Calculated properties

When the reaction Mo(PhEt)2 → C16H19Mo* + H* (by C-H scission, with the H going to the surface's N; Mo(PhEt)2 = bis(ethylbenzene)molybdenum) on bare TiN(100) slab (1.16 nm² supercell) is calculated with r2SCAN+rVV10, the d(H–N) of the new bond in the product is 1.04 Å.
When the reaction N-H* + Mo(NtBu)2(NMe2)2 → N-Mo(NtBu)(NHtBu)(NMe2)2* (Mo(NtBu)2(NMe2)2 = bis(tert-butylimido)bis(dimethylamido)molybdenum) on amorphous Si3N4 with 4.3×10¹⁴ cm⁻² NH2 and 4.3×10¹⁴ cm⁻² NH (2.33 nm² supercell) is calculated with r2SCAN+rVV10 (remark: its edge-sharing tetrahedra may be unusually reactive; one patch of a glass that a learned potential made; the slab has a lower form), the d(H–N) of the new bond in the product is 1.01 Å and the d(Mo–N) of the new bond in the product is 2.06 Å.
When the reaction GeH4 → GeH3* + H* (with the H going to the surface's N or O, opening one of the surface's Si-N bonds) on a-Si2N2O (NH2: 1.7 nm⁻², OH: 3.4 nm⁻², NH: 3.4 nm⁻²) (1.18 nm² supercell) is calculated with r2SCAN+rVV10 (remark: its edge-sharing tetrahedra may be unusually reactive; one patch of a glass that a learned potential made; the slab has a lower form), the d(H–N) of the new bond in the product is 1.01 Å and the d(Ge–Si) of the new bond in the product is 2.38 Å.
We ran r2SCAN+rVV10 on the reaction O-Mo(NtBu)2(NMe2)* + H2O → O-Mo(NtBu)(NHtBu)(NMe2)(OH)* (addition across a double bond; following O-H* + Mo(NtBu)2(NMe2)2 → O-Mo(NtBu)2(NMe2)* + HNMe2; the grafted Mo is bonded to one O of the surface) on α-cristobalite SiO2(101) surface with a single-silanol density of 4.9 nm⁻² (1.63 nm² surface cell) and found that its d(H-N) of the new bond, product is 1.01 Å and its d(Mo-O) of the new bond, product is 2.00 Å.
When the reaction NH2* + aniline → NHPh* + NH3 on AlN(0001), with NH2 on three in four of the top Al atoms and NH3 on the rest (1.00 nm² cell) is calculated with r2SCAN+rVV10 (remark: the polar slab has an unscreened field), the d(H–N) of the new bond in the product is 1.02 Å and the d(Al–N) of the new bond in the product is 1.91 Å.